Computed values

r2SCAN+rVV10 run on tetragonal Ta₃B₂ (110) grown on orthorhombic Si₂N₂O (010) (remark: this method failed a lab check: work of separation) finished: work of separation = 2.97 J/m²